r2SCAN shifted to the HSE06 gap run on AgO8RbSe2 (C2/m, No. 12) finished: index of refraction at 589 nm for light polarized 20° from the c-axis = 1.76, refractive index n_b at 589 nm = 2.52, n (λ = 589 nm, E at 46° to a) = 2.66
DFT (r2SCAN) run on HoNiP (P63/mmc, No. 194) finished: density of states at the Fermi level = 0.44 per eV per atom
DFT (r2SCAN) run on Ca5MgZn2 (I4/mcm, No. 140) finished: lightness in the CIE L*a*b* color space = 91, CIELAB a* = 0.00, colour coordinate b* = 1, CIELAB chroma C* = 1
DFT (r2SCAN) run on AuInMnPd (F-43m, No. 216) finished: abs. cross section per particle volume (small sphere in water, 400–700 nm) = 29 μm²/μm³, abs. cross section per particle volume (small sphere in water, 700–1350 nm) = 2.8 μm²/μm³